First-principles data

We ran r2SCAN+rVV10 on TlScSe2 [P63/mmc] and found that its calculated minimum direct band gap is 1.46 eV and its calculated band gap with SOC is 0.62 eV.
When Ho7FeI12 [R-3] is calculated with HSE06 hybrid DFT (remark: 4f levels left out), the calculated minimum direct band gap is 0.59 eV.
When HfS2Br2 [P-1] is calculated with HSE06 hybrid DFT, the calculated minimum direct band gap is 2.59 eV, the calculated band gap with SOC is 2.53 eV and the calculated E_g^dir (with SOC) is 2.58 eV.
When gamma0-lithium zinc orthosilicate is calculated with r2SCAN meta-GGA, the calculated minimum direct band gap is 4.58 eV.